Computed values

| Compound | Space group | System | Functional | Remark | Result |
|---|---|---|---|---|---|
| reaction Hf(N(CH3)2)3(Cp)* + H* → Hf(N(CH3)2)2(Cp)* + HN(CH3)2* on Si-terminated HfSi(210) (axes b < c < a) | - | - | optB88-vdW//rev-vdW-DF2 | this method puts whole depositions too far uphill | reaction energy with each species adsorbed separately -1.83 eV |
| polar o-phase (Pca21) ZrO2(001) with RuAl(110) top and bottom contacts shorted together | - | 8 cation planes thick, CsCl-type RuAl strained to fit the film, abrupt single-domain model, polarization counted from cubic fluorite, polarized from bottom to top, with one O moved from the film's outermost layer into the electrode at the top interface, one per 80 Å², neutral cell | LDA on r2SCAN+rVV10 geometries | the same calculation in r2SCAN+rVV10 missed its lab check; includes a change in the film far from the defect; includes a slide or shear of the stack | energy cost of moving the O atom from the film into the electrode 1.69 eV |
| an extra Hf atom in amorphous Si3N4 | - | Fermi level at mid-gap | HSE06 on r2SCAN geometries | not checked against measurements; a learned potential made the glass; no lower charge was tried; the guest binds to a flaw of the glass in some cells | most stable charge state 0.00 e |
| baddeleyite (ZrO2) | - | pair made of carbon at the oxygen position and titanium at the zirconium position (C_{O}–Ti_{Zr}), charge +4, at a 3-fold site of O, C1 symmetry, local vibrational mode: the 2nd highest of 2, mainly a stretch of O-C | r²SCAN | its lab check passed, but had no case like this; the structure may be metastable in r2SCAN | mode frequency (harmonic) 1299 cm-1; harmonic frequency with ¹³C substituted for ¹²C at the defect C atom 1266 cm-1; ¹⁸O-labelled mode wavenumber in the harmonic approximation (label replacing one ¹⁶O at 1.30 Å from the C of the defect) 1274 cm-1 |
| amorphous In-Ga oxide (In:Ga = 1:5) | - | O atom (neighbours Ga at 1.86 Å (which has 4 O), Ga at 1.91 Å (4 O), Ga at 1.94 Å (4 O); 2.72 Å from the defect) at an O vacancy with one H 3.0 Å away (charge -1; as H on metal; the missing O was bonded to 3 Ga; the metals nearest to the vacant site are Ga at 1.4 Å, Ga at 1.7 Å, Ga at 2.2 Å, Ga at 3.5 Å and Ga at 3.5 Å) | LAK ΔSCF on r2SCAN geometries | not checked against measurements; a learned potential made the glass; metals trap two of the electrons, and in HSE06 such forms are almost never as stable as charge +1; includes a lasting rearrangement of the glass; without the cell's charged background, about 0.2 eV higher per unit of positive charge | ΔEB(O 1s) with respect to the pristine-film O average 0.98 eV |
| interstitial Ga atom in the vicinity of the a-Al2O3/a-InGa3Zn2O8 interface | - | 5.2 Å from interface 2 in a-Al2O3, bonded to 4 O for q = +3 and to 1 O for q = +1 | TASK | one site in one model; one charge is only metastable; the same calculation in HSE06 missed its lab check | +3/+2 trap level above the valence band edge of amorphous InGa3Zn2O8 2.73 eV |
| Ge(100)-(2×1) with SH- and H-capped dimer ends, the SH ends all on one side of the row | - | recoil ejection of H from the surface, PKA: H with 1 H–Ge bond to the surface, depth from topmost atom: 0.89 Å, direction: outward normal, cell: 1.28 nm², temperature: 0 K | r²SCAN | - | initial length of the H–Ge bond to the surface 1.54 Å; Bader partial charge on the recoil hydrogen atom before it is kicked -0.25 e |
| monoclinic (P21/c) ZrO2 with Al on 6.25% of cation sites and Cl on 3.12% of anion sites | - | fully relaxed Zr30Al2O62Cl2 supercell, one special quasi-random structure | r2SCAN+rVV10 | not checked against measurements | VRH bulk modulus 203 GPa; shear modulus (Voigt–Reuss–Hill average) 87 GPa |
| adsorbed Zn5 cluster on the basal plane of monolayer 1T-PtSe2 | - | most stable flat-lying geometry | r2SCAN+rVV10 | the flat form isn't level | minimum intra-cluster Zn-Zn bond length 2.49 Å; d_min to surface Se 2.59 Å; Q_Bader of the cluster 1.22 e; sum of the Hirshfeld spin moments of the cluster atoms 0.0 Bohr magnetons; adhesion energy relative to the free cluster frozen in its supported geometry (positive = bound) 2.58 eV |
| Zn atom dissolved interstitially in amorphous WO3 | - | q = +2, midgap Fermi level, mean over the most stable site in each supercell | r2SCAN+rVV10 on r2SCAN geometries | not checked against measurements; a learned potential made the glass; the glass settled further in some cells | incorporation energy with respect to bulk Zn -3.84 eV; solution energy relative to a free Zn atom -5.52 eV |
| SiC | P63mc | He_i at the C-terminated core of the 30° Shockley partial of a basal-plane dislocation, 4H polytype, Burgers vector 1/3⟨1-100⟩, line along ⟨11-20⟩, glide plane (0001), core structure: glide set, with its core atoms paired along the line, one defect per 12.3 Å of line | HSE06 on r2SCAN geometries | the same calculation in r2SCAN missed its lab check in Si | defect–dislocation binding energy for q = 0, positive for attraction 1.26 eV |
| diamond cubic Si | Fd-3m | pair made of a substitutional boron atom and a silicon self-interstitial (B_{Si}–Si_{i}), spin magnetic moments of 1 and 0 μB in charge states 0 and -1, respectively | HSE06 + one-dimensional multiphonon theory | one charge is never the lowest (negative U); from an extrapolated curve; such values missed their lab check badly, and real capture can be far faster | σn(T = 300 K) for direct multiphonon capture of an electron at a defect of charge 0 1.7e-14 cm²; σn(T = 150 K) for direct multiphonon capture of an electron at a defect of charge 0 2.1e-14 cm²; σn(T = 450 K) for direct multiphonon capture of an electron at a defect of charge 0 1.4e-14 cm²; direct multiphonon electron capture coefficient at room temperature for the defect in charge state 0 3.5e-07 cm³/s; thermal activation energy of σn near 300 K, electron capture at q = 0 -0.01 eV |
| H-occupied O vacancy in amorphous In-Sn oxide with In:Sn = 5:1 | - | q = -1, d(H–In) = 1.89 Å, 2.15 Å, d_min(H···O) = 2.59 Å | r²SCAN | a learned potential made the glass; this method's wavenumbers just missed their lab check | highest hydrogen mode frequency, harmonic 1292 cm-1; H Bader charge -0.49 e |
| 16-formula-unit anatase TiO2 cell containing 1 substitutional Lu_Ti and 1 interstitial H_i | - | lowest-energy configuration found, zero stress, space group Pm, axes of the ideal anatase cell with a ≤ b | r2SCAN+rVV10 | not checked against measurements | lattice parameter along the a axis 3.793 Å; lattice parameter b 3.796 Å; c 9.661 Å; unit-cell volume per formula unit (V/Z) 34.77 Å³; maximum absolute deviation of the lattice angles α, β, γ from 90° 0.3 deg |
| W(100) surface carrying 7.5 adsorbed fluorine atoms per nm², with no termination before adsorption | - | in-plane supercell area: 0.80 nm2 | r2SCAN+rVV10 | r2SCAN+rVV10's magnetism here may be an artefact | number of severed backbonds in the slab cell 0 |
| zincblende zinc monoselenide | - | substitutional K on the Zn site, with the pure elements as reservoirs | r2SCAN with HSE06 band edges | not converged with the cell's size; not checked against measurements | E_form (EF at midgap) 1.38 eV; preferred defect charge q with the electron chemical potential at mid-gap -1 e |
| CH3CH(CH3)CH3 adsorbed on Al-terminated D023-ZrAl3(110) | - | - | detailed balance with unit sticking on rev-vdW-DF2 | this method missed its lab check on binding energies | base-10 logarithm of the desorption rate constant in s⁻¹ at 200 °C 11.7; base-10 logarithm of the desorption rate constant in s⁻¹ at 300 °C 12.2; base-10 logarithm of the desorption rate constant in s⁻¹ at 400 °C 12.5 |
| pseudomorphic Cu on bare cubic TaN(100) | - | - | RPBE | the same calculation in r2SCAN+rVV10 missed its lab check on wetting; depends on the slab's thickness, as the crystal is unstable; a layer relaxed to another structure in this method; includes a change of the substrate itself; a soft, vacancy-free slab, unlike the real crystal | differential formation energy per atom of monolayer 2 (reference: unstrained bulk metal) -0.40 eV |
| Ta substituting for Cu at the Σ5 (310)[001] symmetric tilt grain boundary in fcc Cu | - | one Ta atom per 0.20 nm² of boundary, pulled along its normal at 0 K with the lateral lattice held, 40-site bicrystal 3.6 Å across at its narrowest with boundaries 12 Å apart, strain counted from the clean bicrystal's length, tension positive | GGA-PBEsol | not fully relaxed | normal stress at 24.75% strain 16.4 GPa; normal stress at 25.5% strain 16.6 GPa; normal stress at 27% strain 15.3 GPa |
| a-InZnO (In:Zn = 2:1) | - | O atom (of a hydroxyl; neighbours In at 2.25 Å (which has 6 O), In at 2.29 Å (6 O), In at 2.30 Å (6 O); H at 0.983 Å; 0.98 Å from the defect) at interstitial H (charge +1; as a hydroxyl; nearest metals Zn at 2.4 Å, In at 2.5 Å, In at 2.6 Å, In at 2.7 Å and Zn at 2.8 Å) | r²SCAN | not checked against measurements; a learned potential made the glass; without the cell's charged background, about 0.2 eV higher per unit of positive charge; with the core hole its sign may differ | O 1s binding energy shift in the initial-state approximation, relative to the O mean in the pristine film 1.07 eV; initial-state oxygen 1s core-electron binding energy minus that of the same atom without the defect 1.80 eV |
| cubic GaAs | - | pair made of selenium at the arsenic position and the hydrogen interstitial (Se_{As}–H_{i}), charge +1, spin 1/2, about C3v symmetry, nucleus: Ga with 1 H at 1.69 Å and 3 As at 2.42 Å, 3.45 Å from the atom with the most spin | DD-PBE0 on HSE06 geometries | this charge is never the stable one | local spin population from Voronoi analysis 0.123 electrons |
| parallel bilayer WSi2N4 at the midpoint between the AbBcBbA BcCaCcB and AbBcBbA CaAbAaC stackings | - | biaxial strain of -4%, stacking sequence read from the bottom up, capital letters denote anions | optB86b-vdW | not checked against measurements | energy relative to AbBcBbA BcCaCcB stacking 8.51 meV per unit cell; interlayer gap Δz between the interfacial atomic planes 3.053 Å |
| H-passivated Si(001)-(2×1) with +3.0% biaxial in-plane strain | - | neutral Pb atom on Si's site, 2.51 nm² simulation cell | r2SCAN+rVV10 | this method missed its lab check | E_seg(9→1), top layer, negative = favourable 0.01 eV; segregation energy to the 2nd atomic layer from the 9th (negative = energetically favored) -0.27 eV; ΔE(9→3) between dimer rows, negative when favorable -0.40 eV; energy of the atom in the third layer under a dimer row relative to the ninth layer 0.15 eV; E(layer 4, between dimer rows) − E(layer 9) -0.27 eV; fourth-layer segregation energy under a dimer row, referenced to the ninth layer, negative if favourable 0.21 eV |
| zinc-blende SiGe | F-43m | Cd on Si's site, an ordered alloy, charge -1, spin 1/2, about Cs symmetry, nucleus: Ge with 4 Si at 2.39 to 2.40 Å, 3.79 Å from the atom with the most spin | HSE | sensitive to the k-mesh | local spin population from Voronoi analysis 0.031 electrons; atomic s spin population ρs (PAW sphere) 0.002 electrons; PAW-sphere p spin population of the atom 0.018 electrons; atomic d spin population ρd (PAW sphere) 0.001 electrons |